Q: What does LAK on r²SCAN geometries give for an H atom (neighbours Ga at 1.54 Å (which has 3 O); nearest O at 2.50 and 2.73 Å) at interstitial H (charge -1; as H on metal; nearest metals Ga at 1.5 Å, Ga at 2.5 Å, Ga at 2.6 Å, Zn at 3.2 Å and Ga at 3.4 Å) in InGaZnO₄ (amorphous, low density, 5.53 g/cm³) (remark: such values missed their lab check, which had only other elements; a learned potential made the glass; usually not the lowest form at this charge; includes a lasting rearrangement of the glass)?
A: The quadrupole coupling C_Q of ²H is 0.090 MHz and the field-gradient asymmetry η is 0.07.